First-principles data

Crystal	Space group	Method	Formation energy [eV/atom]
TiZrP2Cl2	Pm	rVV10	-1.15